When Bi₂BrISe₂ (#6) (+2.4% axial strain along [001] at fixed cross-section) is calculated with HSE06+D3, the mean distance to the closest neighbouring atom is 2.895 Å, the minimum distance from I to its nearest neighbors is 3.228 Å and the longest I–X distance (X = first-shell neighbor) is 3.363 Å.
When chalcopyrite BeGeN₂ is calculated with DFT (PBEsol) (remark: doubtful), the CBM effective mass is 0.37 m_0.